Simulation summary

zincblende AlP (110), 11.7 Å slab by r2SCAN => ionization energy 6.01 eV
WSSe [Cm], sheet, 1 layer by TPSS => ionization energy 5.39 eV
ordered Ge0.5Si0.5O2 (001) [P2_1], 21.4 Å slab by PBE => ionization energy 8.07 eV
BiSbSe3 (010) [Cc], 7.5 Å slab by PBE => ionization energy 4.83 eV
SrCsBr3 (100) [Pnma], 12.6 Å slab by PBEsol => ionization energy 6.65 eV
BiIr2NbS8 [Pmn21], sheet, 2 layers by r2SCAN+D3(BJ) (remark: doubtful) => ionization energy 5.86 eV
r-BN [R3m], sheet, 4 layers by LDA (remark: doubtful) => ionization energy 6.13 eV
CdS, (11-20) thin film, ~8 Å thick, outermost S replaced by Te by PBE => ionization energy 5.68 eV
ordered Ge0.25Si0.75 (010) [Pmc2_1], H-terminated 13.4 Å slab by r2SCAN => ionization energy 4.53 eV
In2SeS [P63mc], sheet, 2 layers by HSE06@PBE (remark: doubtful) => ionization energy 6.48 eV
AlAs (110), 10.0 Å slab by r2SCAN => ionization energy 5.62 eV; vs measured: AlAs (F-43m): ionisation energy 6 eV
SnGeSe2 [Pmc21], sheet, 1 layer by LDA (remark: doubtful) => ionization energy 5.17 eV